Simulation summary

## BaP2Zn2 (I4/mmm, tetragonal), holes
HSE06 + SOC results
Seebeck coefficient at 300 K (doping 1e+18 per cm³): 395 μV/K
Seebeck coefficient at 300 K (doping 1e+19 per cm³): 208 μV/K
Seebeck coefficient at 300 K (doping 1e+20 per cm³): 76 μV/K
Seebeck coefficient at 300 K (doping 1e+21 per cm³): 49 μV/K

## Sb2S3 (antimony sulfide) (P-1, triclinic), holes
HSE06 + SOC results
Seebeck coefficient at 300 K (doping 1e+18 per cm³): 566 μV/K
Seebeck coefficient at 300 K (doping 1e+19 per cm³): 368 μV/K
Seebeck coefficient at 300 K (doping 1e+20 per cm³): 178 μV/K
Seebeck coefficient at 300 K (doping 1e+21 per cm³): 44 μV/K

## CdGaPS (R3m, rhombohedral), holes
HSE06 + SOC results
Seebeck coefficient at 300 K (doping 1e+18 per cm³): 477 μV/K
Seebeck coefficient at 300 K (doping 1e+19 per cm³): 290 μV/K
Seebeck coefficient at 300 K (doping 1e+20 per cm³): 136 μV/K
Seebeck coefficient at 300 K (doping 1e+21 per cm³): 37 μV/K

## Ba3O5Sn (I4/mcm, tetragonal), mobile electrons
HSE06 + SOC results
Seebeck coefficient at 300 K (doping 1e+18 per cm³): -388 μV/K
Seebeck coefficient at 300 K (doping 1e+19 per cm³): -199 μV/K
Seebeck coefficient at 300 K (doping 1e+20 per cm³): -62 μV/K

## CdS (cadmium sulphide) (R3m, rhombohedral), mobile electrons
HSE06 + SOC results
Seebeck coefficient at 300 K (doping 1e+18 per cm³): -271 μV/K
Seebeck coefficient at 300 K (doping 1e+19 per cm³): -105 μV/K
Seebeck coefficient at 300 K (doping 1e+20 per cm³): -27 μV/K

## Al5Sb3Te3 (Pmm2, orthorhombic), holes
r2SCAN + SOC results
remark: The undoped crystal's own electrons and holes change the coefficient by 10 μV/K or more up to 10¹⁸ per cm³ at 900 K, and the second set's often at heavier doping and lower temperature too. Those values hang on the gap, and on giving electrons and holes the same relaxation time. r2SCAN usually makes a gap too narrow. HSE06 gives these bands a gap of 1.43 eV
Seebeck coefficient at 300 K (doping 1e+18 per cm³): 508 μV/K
Seebeck coefficient at 300 K (doping 1e+19 per cm³): 311 μV/K
Seebeck coefficient at 300 K (doping 1e+20 per cm³): 124 μV/K
Seebeck coefficient at 300 K (doping 1e+21 per cm³): 18 μV/K

## B2BiCaGaO7 (Cmm2, orthorhombic), holes
r2SCAN + SOC results
Seebeck coefficient at 300 K (doping 1e+18 per cm³): 656 μV/K
Seebeck coefficient at 300 K (doping 1e+19 per cm³): 458 μV/K
Seebeck coefficient at 300 K (doping 1e+20 per cm³): 264 μV/K
Seebeck coefficient at 300 K (doping 1e+21 per cm³): 96 μV/K

## NbPt2ScSn2 (Pmn2_1, orthorhombic), mobile electrons
HSE06 + SOC results
Seebeck coefficient at 300 K (doping 1e+18 per cm³): -534 μV/K
Seebeck coefficient at 300 K (doping 1e+19 per cm³): -339 μV/K
Seebeck coefficient at 300 K (doping 1e+20 per cm³): -162 μV/K
Seebeck coefficient at 300 K (doping 1e+21 per cm³): -57 μV/K